At the SOGGA level, RbKCdO2 in I4mm shows an electron effective mass of 0.63 m_e.

At the HSE06 level, ordered CdSiAs0.5P1.5 in C2 shows an electron effective mass of 0.33 m_e.

According to r²SCAN, SrMg2Sb2O8 in P-3 has an electron effective mass of 0.48 m_e.

According to vdW-DF-C09, LiBaAlF6 in P312 has an electron effective mass of 0.57 m_e.

According to MS-PBEl, Ba2Mg2BiAsH2 in P21/m (remark: doubtful) has an electron effective mass of 0.52 m_e.

At the r²SCAN+D4 level, a sheet of InSiTe3 in P-31m (thickness of 3 layers) shows an electron effective mass of 0.28 m_e.

According to LDA, Sc2CF2 in R-3m has an electron effective mass of 0.65 m_e.

According to PBEsol+D3(BJ), ordered Cd0.5Zn0.5Te0.75S0.25 in Cm has an electron effective mass of 0.09 m_e.